DFT results

We ran HSE on substitutional Bi on the In site in ordered In0.25Al0.75As (space group P-43m) (ordered alloy) and found that its 300 K emission peak width (FWHM) for capture of a CBM electron by the +1 charge state is 0.21 eV.